First-principles data

TiVO<sub>4</sub> (space group Cmmm), -3% uniaxial strain along [010] | RPBE | computed band gap: 0.00 eV
NbCu<sub>2</sub> (space group P6<sub>4</sub>22) | PBE | density of states within about 0.2 eV of the Fermi level: 0.677 states/eV per atom
rutile FeF2 (space group P42/mnm), -1% biaxial strain in the (001) plane | r2SCAN (remark: doubtful) | mean distance to the nearest neighbour: 1.965 Å
cubic strontium hafnate | PBE (remark: without LO-TO splitting) | highest zone-center phonon: 579 cm-1
rutile tungsten dioxide (space group P4<sub>2</sub>/mnm) | PBE | elastic constant C33: 502.2 GPa | elastic constant C44: 149.4 GPa | Poisson's ratio (Hill average): 0.276
LaIrP (space group I41md) | r2SCAN | density of states within about 0.2 eV of the Fermi level: 0.584 states/eV per atom
Sc<sub>3</sub>InAl<sub>2</sub>N<sub>6</sub> (space group C2), -3% uniaxial strain along [001] | PBE0 | computed smallest direct gap: 3.630 eV
W<sub>3</sub>MoS<sub>4</sub>Se<sub>4</sub> (space group Cm), +4.5% shear strain between [001] and [010] | PBE+D3(BJ) | mean distance to the nearest neighbour: 2.435 Å | shortest distance from Se to its first shell of neighbours: 2.509 Å | longest distance from Se to its first shell of neighbours: 2.549 Å
SrCu<sub>2</sub>As<sub>2</sub> (space group P-3m1) | r2SCAN | density of states within about 0.2 eV of the Fermi level: 0.665 states/eV per atom
NaSbTe2 (space group P3m1) | BLYP | formation energy: -0.46 eV/atom
TiCrN<sub>2</sub> (space group R-3m), at 4.5 GPa | PBEsol | density of states within about 0.2 eV of the Fermi level: 0.318 states/eV per atom | mean Fermi velocity: 4.897 10⁵ m/s | spin polarisation near the Fermi level: -32.93 % | largest spin moment on one atom: 2.151 μB
Cs2Pb2Cl3Br3 (space group P-4m2), +2% biaxial strain in the (001) plane | PBE | strain normal to the (001) plane: -0.611 %